Formula; Symmetry; Case; Functional; Remark; Result
perovskite F3PdRb; -; -; r2SCAN and HSE06; -; ε(0) 7
MgCdSn2P4; I-4; at 300 K; r2SCAN+rVV10; -; "frequency at which the normalised accumulated lattice thermal conductivity reaches 50% 39 cm^-1; frequency at which the normalised accumulated lattice thermal conductivity reaches 90% 77 cm^-1"
cubic In2Mg6N; Fm-3m; -; r2SCAN meta-GGA; -; "Drude plasma energy 5.4 eV; vF,rms 0.75 ×10⁶ m/s; N(EF) for both spins 0.38 per eV per atom; electron–phonon coupling constant λ 0.41; transport EPC parameter 0.39; phonon energy at 50% of the integrated transport EPC strength λtr 18 meV"
tetragonal F5K2PdRb; P4/mbm; electrons as charge carriers; HSE06 + spin-orbit coupling; The electrons are so heavy that they may hop rather than move in bands, which the calculation assumes; "Seebeck coefficient S at T = 900 K and doping concentration 1e+18 cm⁻³ -813 uV/K; Seebeck coefficient S at T = 900 K and doping concentration 1e+19 cm⁻³ -615 uV/K; Seebeck coefficient S at T = 900 K and doping concentration 1e+20 cm⁻³ -416 uV/K; Seebeck coefficient S at T = 900 K and doping concentration 1e+21 cm⁻³ -211 uV/K"
NiAs-type CuSn; -; -; r2SCAN meta-GGA; -; high-energy cut-off of the phonon spectrum 30 meV
cubic HgIr2S4; Fd-3m; -; r2SCAN meta-GGA; -; "phonon free energy Fph(50 K) 44 meV/atom; phonon free energy Fph(100 K) 41 meV/atom; phonon free energy Fph(200 K) 26 meV/atom; phonon free energy Fph(298 K) 2 meV/atom; phonon free energy Fph(600 K) -113 meV/atom; phonon free energy Fph(1000 K) -323 meV/atom"
tetragonal Ba11In6O3; I4/mcm; -; r2SCAN meta-GGA; without LO-TO splitting; highest phonon wavenumber at q = 0 (without LO–TO splitting) 282 cm^-1
tetragonal BO4Sb; I4_1/amd; -; r2SCAN meta-GGA; -; "electron Fröhlich coupling constant 1.09; polaron binding energy for electrons 100 meV; electron-polaron mass m_pol 0.37 m₀; αh 2.71; stabilisation energy of the hole polaron 255 meV; polaron mass for holes 3.3 m₀"
monoclinic N2S3Sm4; C2/m; electrons as charge carriers; r2SCAN + spin-orbit coupling; -; "Seebeck coefficient S at T = 600 K and doping concentration 1e+18 cm⁻³ -645 uV/K; Seebeck coefficient S at T = 600 K and doping concentration 1e+19 cm⁻³ -446 uV/K; Seebeck coefficient S at T = 600 K and doping concentration 1e+20 cm⁻³ -248 uV/K; Seebeck coefficient S at T = 600 K and doping concentration 1e+21 cm⁻³ -61 uV/K"
Cu2Ga2TeS3; C2; electrons; r2SCAN + spin-orbit coupling; -; "Seebeck coefficient S at T = 900 K and doping concentration 1e+18 cm⁻³ -411 uV/K; Seebeck coefficient S at T = 900 K and doping concentration 1e+19 cm⁻³ -227 uV/K; Seebeck coefficient S at T = 900 K and doping concentration 1e+20 cm⁻³ -101 uV/K"
Sr3YRhO6; R-3c; at 300 K; r2SCAN meta-GGA; -; "percentage ratio of third-order to harmonic forces under classical thermal sampling 14; four-phonon percentage of the total scattering rate of heat-carrying phonons 6; Wigner coherence term as a percentage of total κL 8"
monoclinic BiO4Sc; P2/c; -; r2SCAN meta-GGA; -; ε(0) 18
orthorhombic BaSn2Sr3; Pmc2_1; -; r2SCAN meta-GGA; -; "average self-force constant of Ba 41 N/m; average self-force constant of Sr 50 N/m; average self-force constant of Sn 56 N/m"
Sc3O3(PO4); R3m; electrons; HSE06 + spin-orbit coupling; -; "highest power factor normalised by the relaxation time at room temperature 18 ×10¹⁰ W/(m K² s); highest power factor normalised by the relaxation time at 600 K 28 ×10¹⁰ W/(m K² s); highest power factor normalised by the relaxation time at 900 K 30 ×10¹⁰ W/(m K² s)"
trigonal O9Ta2Zn4; P-3c1; at a temperature of 300 K; r2SCAN meta-GGA; -; "lattice thermal conductivity 2.9 W/(m K); κ_lat without phonon-isotope scattering 2.9 W/(m K); phonon thermal conductivity for a grain size of 100 nm 2.3 W/(m K); lattice contribution to the thermal diffusivity 0.97 mm²/s; isochoric volumetric heat capacity 2.98 MJ/(m³ K); heat-capacity-weighted anharmonic phonon linewidth as a percentage of frequency 4.4"
rock salt potassium chloride; Fm-3m; -; r2SCAN+rVV10; -; "average self-force constant of K 37 N/m; average self-force constant of Cl 36 N/m"